{"compound": "Ir", "space_group": "Fm-3m", "system": "free-standing 1.09 nm thick (110) film, 8 atomic layers, with 9.5 H atoms/nm² adsorbed in an ordered layer on the top face", "method": "r2SCAN", "relaxed interlayer distance between layers 1 and 2 from the top [Å]": 1.296, "relaxed interlayer distance between layers 2 and 3 from the top [Å]": 1.396, "relaxed interlayer distance between layers 3 and 4 from the top [Å]": 1.363}
{"compound": "Mo", "space_group": "Im-3m", "system": "free-standing 0.73 nm thick (111) film, 8 atomic layers, with 5.8 Cl atoms/nm² adsorbed in an ordered layer on the top face", "method": "r2SCAN", "relaxed interlayer distance between layers 1 and 2 from the top [Å]": 0.794, "relaxed interlayer distance between layers 2 and 3 from the top [Å]": 0.892, "relaxed interlayer distance between layers 3 and 4 from the top [Å]": 0.834}
{"compound": "Rh", "space_group": "Fm-3m", "system": "free-standing 1.33 nm thick (100) film, 7 atomic layers", "method": "r2SCAN", "relaxed interlayer distance between layers 1 and 2 from the top [Å]": 1.824, "relaxed interlayer distance between layers 2 and 3 from the top [Å]": 1.902, "relaxed interlayer distance between layers 3 and 4 from the top [Å]": 1.909}
{"compound": "orthorhombic TiSi2", "space_group": "Fddd", "system": "unsupported (010) film with a thickness of 0.62 nm, made, a < b < c, 9 atomic layers thick, both surfaces Si-terminated and cut 0.72 Å above the next Ti layer, ordered Cl adlayer of 4.9 atoms/nm² on the top surface", "method": "r2SCAN", "relaxed interlayer distance between layers 1 and 2 from the top [Å]": 0.597, "relaxed interlayer distance between layers 2 and 3 from the top [Å]": 0.884, "relaxed interlayer distance between layers 3 and 4 from the top [Å]": 0.450}